Simulation summary

[HSE06] Ti2Ge (space group I4/mmm), (001) surface, 14.3 Å film: work function = 3.68 eV
[PBEsol] ZnCaAsCl, S_Cl center in a sheet, 1/8 substitution (remark: doubtful): work function = 5.02 eV
[r²SCAN+SOC] Zn2Pd8As (001) (space group Immm), t_film = 13.2 Å: work function = 4.94 eV
[LDA] Sc3Se2S (space group Immm), (001) surface, 5.7 Å film: work function = 3.46 eV
[PBEsol] CoRh2Mo (100) (space group I4/mmm), t_film = 3.8 Å: work function = 4.82 eV
[r²SCAN+rVV10] IrCr (11-20) (space group P-6m2), t_film = 9.3 Å (remark: doubtful: the cells may be in different spin or electronic states, so their differences needn't come from the stated change): work function = 4.79 eV
[PBEsol] NbMoCo4 (space group P-3m1), (10-10) surface, 12.1 Å film: work function = 4.37 eV
[LDA] MnTaTe2 (space group P21/c), two-dimensional crystal, layer count 2: work function = 4.45 eV
[HISS] SrAu4ZnIn (space group I-4m2), (100) surface, 3.5 Å film (remark: doubtful): work function = 4.83 eV
[optB88-vdW] IrLa2Ca (11-20) (space group R-3m), t_film = 4.1 Å: work function = 1.96 eV
[MGGAC] Nb2WMo (space group F-43m), (110) surface, 9.0 Å film: work function = 4.65 eV
[HSE06] PdPtSc2 (110) (space group Fm-3m), t_film = 11.5 Å: work function = 3.57 eV